DFT results

Calculations on C5 Ge3 Si7 Sn1 (space group Cm) with PBE (remark: doubtful: the cell and its end members may not have kept one structure) yield an energy of mixing from SnSi7Ge8 and SnSi7C8 in the I-4m2 structure of 448.0 meV/atom.